Simulation summary

RPBE//r2SCAN+rVV10 run on Ta(110) with 3.3 Cl/nm² on the terrace, etch step *TaCl2 + *Cl → TaCl3(g) (the Ta is an adatom, and takes Cl from the terrace), in-plane supercell area: 1.23 nm2 (remark: not checked against measurements; a higher saddle may lie on the way; other bonds change too) finished: activation barrier = 0.59 eV, backward barrier from the adsorbed product state = 0.26 eV, overall activation barrier including product desorption (maximum energy increase from any state to a subsequent one) = 3.44 eV
HSE06-D3(BJ)//r2SCAN+rVV10 run on α-cristobalite SiO₂(101) with 4.9 single Si-OH groups per nm², reaction O-GeH3* + O3 → O-GeH2(OOOH)* (oxidant's insertion; following O-H* + Ge2H6 → O-GeH3* + GeH4; the grafted Ge is bonded to one O of the surface; GeH3 = germyl), 1.63 nm² simulation cell (remark: not checked against measurements; one determinant describes ozone poorly) finished: E_a (relative to the adsorbed state) = 0.33 eV, ΔE‡ measured from the infinitely separated reactants = 0.08 eV, reverse reaction barrier = 3.16 eV, overall energy barrier (largest rise from any state to a later one) = 0.33 eV
r2SCAN+rVV10 run on (2×1)-reconstructed Si(100) surface with each dimer atom capped by a single Br, etch step (*Si)2(*SiBr)SiBr + MeOH(g) → (*Si)2(*SiBr)Si(OCH3) + HBr(g) (MeOH replacing Br), lateral cell size: 1.18 nm² (remark: this method missed its lab check on barriers) finished: forward barrier from the adsorbed state = 0.89 eV, transition-state energy minus the sum of the isolated reactant energies = 0.65 eV, backward barrier from the surface-bound products = 0.79 eV, overall E_a (max. rise from any state to a later one, incl. desorption) = 0.89 eV
HSE06-D3(BJ)//r2SCAN+rVV10 run on 3C-SiC(001)-2x1, H-covered except at the site, reaction CH3* + H* → CH4(g) (recombinative desorption) at the two atoms of one dimer (Si-CH3 and Si-H), 1.52 nm² simulation cell (remark: r2SCAN+rVV10 missed its lab check on barriers; a higher saddle may lie on the way; other bonds change too) finished: activation barrier = 3.63 eV, backward barrier from the adsorbed products = 0.89 eV
HSE06-D3(BJ)//r2SCAN+rVV10 run on H-terminated Ge(110) (one H per surface Ge atom), etch step (*Ge)(*GeH)2GeH + HF(g) + H2O(g) → (*GeH)2GeHF + *GeH + H2O(g) (HF breaking the Ge-Ge back bond, with H2O as the proton's relay), lateral cell size: 1.36 nm² (remark: r2SCAN+rVV10 missed its lab check on barriers) finished: forward barrier from the adsorbed state = 1.83 eV, transition-state energy minus the sum of the isolated reactant energies = 1.18 eV, backward barrier from the surface-bound products = 0.86 eV, overall E_a (max. rise from any state to a later one, incl. desorption) = 1.83 eV
rev-vdW-DF2//r2SCAN+rVV10 run on glassy AlF₃, ligand transfer F* + BCl3 → Cl* + BFCl2, which hands Cl to a top Al atom (originally bonded to 5 F), in-plane supercell area: 1.39 nm2 (remark: r2SCAN+rVV10 missed its lab check on barriers; one site of one small amorphous model; the barrier may be largely the molecule's release from another site) finished: activation energy E_a, referenced to the adsorbed state = 0.57 eV, relative energy of the transition state, with the separated reactants as zero = -0.01 eV, backward barrier from the adsorbed product state = 0.75 eV, overall activation barrier including product desorption (maximum energy increase from any state to a subsequent one) = 0.57 eV
HSE06-D3(BJ)//r2SCAN+rVV10 with a ωB97M-V cluster correction run on β-Si3N4(0001) with 6.0 NH2 and 6.0 NH per nm², reaction N-H* + VCl4 → N-VCl3* + HCl (first ligand exchange), 1.50 nm² cell (remark: r2SCAN+rVV10 missed its lab check on barriers; a lower path may exist) finished: E_a (relative to the adsorbed state) = 1.11 eV, ΔE‡ measured from the infinitely separated reactants = -0.02 eV, effective energy barrier including the desorption step (largest climb from any state to any later state) = 1.11 eV
RPBE//r2SCAN+rVV10 run on otherwise clean AlN(10-10) surface, reaction H2O(g) + H* → OH* + H2(g) (exchange with a surface group; the molecule's H atom bonds to the surface group's H atom, and the rest of the molecule stays on the surface) at a surface Al atom, 1.23 nm² simulation cell (remark: not checked against measurements) finished: E_a (relative to the adsorbed state) = 0.49 eV, ΔE‡ measured from the infinitely separated reactants = -0.53 eV, backward barrier from the adsorbed products = 0.43 eV
RPBE//r2SCAN+rVV10 run on clean (110)-oriented InAs surface, reaction AsH2C(CH3)3(g) → AsHC(CH3)3* + H* (dissociative adsorption; AsHC(CH3)3 goes to the In atom and H to the As atom) at two bonded surface atoms (bare In and bare As), 1.57 nm² simulation cell (remark: r2SCAN+rVV10 missed its lab check on barriers) finished: E_a (relative to the adsorbed state) = 1.11 eV, ΔE‡ measured from the infinitely separated reactants = 1.05 eV, reverse reaction barrier = 1.00 eV
rev-vdW-DF2//r2SCAN+rVV10 run on bare bixbyite In₂O₃(111) slab, etch step *In + *OH + HF(g) → *In-F + H2O(g) (HF turning OH into H2O; once the site has reacted with 1 HF), lateral cell size: 1.78 nm² (remark: not checked against measurements; the barrier may be largely the molecule's release from another site) finished: forward barrier from the adsorbed state = 1.11 eV, transition-state energy minus the sum of the isolated reactant energies = 0.09 eV, backward barrier from the surface-bound products = 0.50 eV
r2SCAN+rVV10 run on bare rutile SnO2(110), etch step F2(g) → F (on 1 O) + F (on 1 Sn) (F2 breaking its F-F bond), 1.29 nm² cell (remark: not checked against measurements; no saddle was found; sensitive to the slab's thickness) finished: E_a from the start of the path = 0.00 eV
HSE06-D3(BJ)//r2SCAN+rVV10 run on pristine β-Ga₂O₃(010), etch step *Ga + *OH + HF(g) → *Ga-F + H2O(g) (HF turning OH into H2O; once the site has reacted with 1 HF), lateral cell size: 1.37 nm² (remark: not checked against measurements; the surface is metastable, as it has a lower form) finished: forward barrier from the adsorbed state = 0.04 eV, transition-state energy minus the sum of the isolated reactant energies = -0.23 eV, backward barrier from the surface-bound products = 0.98 eV
rev-vdW-DF2//r2SCAN+rVV10 run on m-ZrO₂(001) with a bridging OH density of 7.5 nm⁻², etch step *Zr + *OH + HI(g) → *Zr-I + H2O(g) (HI turning OH into H2O), lateral cell size: 1.07 nm² (remark: not checked against measurements; a barrierless path may exist) finished: forward barrier from the adsorbed state = 0.08 eV, transition-state energy minus the sum of the isolated reactant energies = -0.33 eV, backward barrier from the surface-bound products = 0.57 eV, overall E_a (max. rise from any state to a later one, incl. desorption) = 1.04 eV
rev-vdW-DF2//r2SCAN+rVV10 run on bare wurtzite ZnO(10-10), reaction H2O → OH* + H* (dissociative adsorption), computational cell spanning 1.34 nm^2 (remark: r2SCAN+rVV10 missed its lab check on barriers; a higher saddle may lie on the way; a lower path may exist) finished: forward barrier from the adsorbed state = 0.57 eV, energy of the activated complex with the isolated reactants taken as zero = -0.58 eV, reverse barrier height = 0.57 eV
PBE0-D3(BJ) on r2SCAN+rVV10 geometries run on Al₃O₃N glass, reaction Al-N + NH3 → Al-NH2 + H-N of one molecule with one Al-N bond, at one 1.88 Å bond picked for a low transition state and for a low product, with the attacked Al bonded to 4 O and 1 N, and the leaving N to 4 Al at angles of 89°, 109° and 110° to the bond (remark: barely checked against measurements; a learned potential made the glass; other bonds change too; probably about 0.2 eV too low, to judge by coupled cluster on molecules; the search is unsure in glasses with a metal; includes the molecule's move from another atom, where it may react more easily; the attacked bond doesn't fully break) finished: activation energy relative to the molecule's lowest-energy state next to the bond = 0.94 eV
rev-vdW-DF2//r2SCAN+rVV10 run on bare GaN(10-10), etch step (*N)2(*NH)GaF → the surface without it + GaF(g) (GaF leaving; once the site has reacted with 1 HF), 0.99 nm² cell (remark: not checked against measurements; a spin crossing wasn't calculated; it's only for a move to another site; the saddle may be that of another motion) finished: energy barrier = 3.36 eV, backward barrier from the surface-bound products = 0.10 eV, overall E_a (max. rise from any state to a later one, incl. desorption) = 5.76 eV
rev-vdW-DF2//r2SCAN+rVV10 run on H-passivated Si(001)-(2×1) with +3.0% biaxial in-plane strain, reaction Sn (second layer) + Si (top layer) → Sn (top layer) + Si (second layer) (direct exchange between the top two layers; the two bonded atoms swap places directly, with no adatom or vacancy to help), 2.51 nm² simulation cell (remark: not checked against measurements) finished: E_act, greatest rise from an energy minimum to a first-order saddle point = 2.86 eV, backward barrier, largest climb from a minimum to a saddle = 2.73 eV
ωB97M-V//r2SCAN+rVV10 run on LaF3(0001), ligand transfer F* + Zn(C2H5)2 → C2H5* + ZnF(C2H5), which hands C2H5 to a top La atom (originally bonded to 9 F), 1.33 nm² cell (remark: r2SCAN+rVV10 missed its lab check on barriers; a lower path may exist; the barrier may be largely the molecule's release from another site) finished: activation energy E_a, referenced to the adsorbed state = 1.86 eV, relative energy of the transition state, with the separated reactants as zero = 1.06 eV, backward barrier from the adsorbed product state = 0.22 eV, overall activation barrier including product desorption (maximum energy increase from any state to a subsequent one) = 2.58 eV
rev-vdW-DF2//r2SCAN+rVV10 run on Ru(10-10) with 6.5 Cl per nm² on its terrace, etch step *RuO2 + *Cl → RuO2Cl(g) (the Ru is an adatom, and takes Cl from the terrace), 0.92 nm² cell (remark: not checked against measurements; its electronic state is in doubt; r2SCAN+rVV10's magnetism here may be an artefact) finished: activation barrier = 0.44 eV, backward barrier from the adsorbed product state = 0.22 eV
r2SCAN+rVV10 run on Pd(111) at zero adsorbate coverage, etch step HCl(g) → Cl (on 3 Pd) + H (on 3 Pd) (HCl breaking its H-Cl bond), in-plane supercell area: 1.05 nm2 (remark: not checked against measurements; no saddle was found; r2SCAN+rVV10's magnetism here may be an artefact) finished: E_a from the initial state of the path = 0.00 eV
RPBE//r2SCAN+rVV10 run on otherwise hydrogen-terminated Ge(001) 2x1 surface, reaction Br* + H* → HBr(g) (recombinative desorption) at the two atoms of one dimer (Ge-Br and Sn-H), 2.56 nm² simulation cell (remark: r2SCAN+rVV10 missed its lab check on barriers; no saddle was found) finished: activation barrier = 1.20 eV
rev-vdW-DF2//r2SCAN+rVV10 run on clean (-111)-oriented slab of monoclinic HfO₂, ligand transfer O* + TaF5 → O-TaF4* + F*, which hands F to a top Hf atom (originally bonded to 6 O), in-plane supercell area: 1.31 nm2 (remark: not checked against measurements; a higher saddle may lie on the way) finished: activation energy E_a, referenced to the adsorbed state = 0.69 eV, relative energy of the transition state, with the separated reactants as zero = -2.32 eV, E_a,rev = 0.44 eV
r2SCAN on r2SCAN+rVV10 geometries run on Hf₂Si₂O₅N₂ glass, reaction Hf-O + H2 → Hf-H + H-O of one molecule with one Hf-O bond, for cleavage of one typical 2.11 Å bond between the attacked Hf center with 4 O and 2 N ligands and a leaving O shared by 1 Si and 2 Hf at 97 and 100 degrees to that bond (remark: barely checked against measurements; a learned potential made the glass; other bonds change too; probably about 0.2 eV too low, to judge by coupled cluster on molecules; the search is unsure in glasses with a metal; includes the molecule's move from another atom, where it may react more easily) finished: activation energy relative to the molecule's lowest-energy state next to the bond = 2.25 eV
RPBE//r2SCAN+rVV10 run on bare (1-102)-oriented α-Al₂O₃ surface, etch step PF3(g) → F (on 1 Al) + PF2 (on 2 Al and 1 O) (PF3 breaking its P-F bond), lateral cell size: 1.22 nm² (remark: not checked against measurements; the path starts from an adduct; the saddle covers only a later part of the step) finished: E_a from the start of the path = -0.01 eV, transition-state energy minus the sum of the isolated reactant energies = -0.94 eV
RPBE//r2SCAN+rVV10 run on (10-10) LaCl₃, ligand transfer Cl* + Hacac → acac* + HCl, which hands acac to a top La atom (originally bonded to 8 Cl), in-plane supercell area: 1.96 nm2 (remark: r2SCAN+rVV10 missed its lab check on barriers; a lower path may exist) finished: activation energy E_a, referenced to the adsorbed state = 0.64 eV, relative energy of the transition state, with the separated reactants as zero = 0.50 eV, backward barrier from the adsorbed product state = 0.18 eV, overall activation barrier including product desorption (maximum energy increase from any state to a subsequent one) = 0.64 eV
r2SCAN+rVV10 run on clean InN(000-1) with a 2×2 In-adatom reconstruction, reaction CH4(g) → CH3* + H* (dissociative adsorption; CH3 goes to the In adatom and H to the N rest atom) at an adatom and the nearest rest atom (bare In and bare N), 1.30 nm² simulation cell (remark: this method missed its lab check on barriers; a spin crossing wasn't calculated) finished: E_a (relative to the adsorbed state) = 0.50 eV, ΔE‡ measured from the infinitely separated reactants = 0.30 eV, reverse reaction barrier = 2.59 eV, overall energy barrier (largest rise from any state to a later one) = 0.50 eV
RPBE//r2SCAN+rVV10 run on (100) LiF, ligand transfer F* + Zn(C2H5)2 → C2H5* + ZnF(C2H5), which hands C2H5 to a top Li atom (originally bonded to 5 F), in-plane supercell area: 1.18 nm2 (remark: r2SCAN+rVV10 missed its lab check on barriers; no saddle was found) finished: activation energy E_a, referenced to the adsorbed state = 2.25 eV
r2SCAN+rVV10 run on otherwise clean InSb(110) surface, reaction AsH3(g) + Cl* → AsH2* + HCl(g) (exchange with a surface group; the molecule's H atom bonds to the surface group's Cl atom, and the rest of the molecule stays on the surface) at a surface In atom, H on an adjacent Sb, 1.80 nm² surface cell (remark: not checked against measurements; a higher saddle may lie on the way; the barrier may be largely the molecule's release from another site) finished: E_a (relative to the adsorbed state) = 1.90 eV, ΔE‡ measured from the infinitely separated reactants = 1.22 eV, backward barrier from the adsorbed products = 0.89 eV
rev-vdW-DF2//r2SCAN+rVV10 run on Si(110) with H termination away from the reaction site, reaction Cl* + H* → HCl(g) (recombinative desorption) at two top atoms that face each other across a trough (Si-Cl and Ge-H), 1.25 nm² simulation cell (remark: r2SCAN+rVV10 missed its lab check on barriers) finished: activation barrier = 2.45 eV, backward barrier from the adsorbed products = -0.08 eV, effective energy barrier including the desorption step (largest climb from any state to any later state) = 2.75 eV
RPBE//r2SCAN+rVV10 run on otherwise clean GaP(110), reaction SiH3* → SiH2* + H* (decomposition of an adsorbed fragment; the group's H moves to a surface Ga atom that is two bonds from its site, and its Si atom bonds to a surface P atom that is three or more bonds from its site) at two bonded surface atoms (Ga-SiH3 and P-H), 1.25 nm² cell (remark: r2SCAN+rVV10 missed its lab check on barriers) finished: activation energy = 0.93 eV, reverse barrier height = 0.81 eV
HSE06-D3(BJ)//r2SCAN+rVV10 run on clean (111) surface of bixbyite Y₂O₃, ligand transfer O* + MoF6 → O-MoF5* + F*, which hands F to a top Y atom (originally bonded to 5 O), in-plane supercell area: 1.94 nm2 (remark: not checked against measurements; a higher saddle may lie on the way; the barrier may be largely the molecule's release from another site) finished: activation energy E_a, referenced to the adsorbed state = 0.59 eV, relative energy of the transition state, with the separated reactants as zero = -2.72 eV
PBE0-D3(BJ) on r2SCAN+rVV10 geometries run on GeSe₂ glass, reaction Ge-Se + H2S → Ge-SH + H-Se of one molecule with one Ge-Se bond, at the bond with the most stable TS found (remark: barely checked against measurements; a learned potential made the glass; probably about 0.2 eV too low, to judge by coupled cluster on molecules; the attacked bond doesn't fully break) finished: activation energy relative to the molecule's lowest-energy state next to the bond = 0.64 eV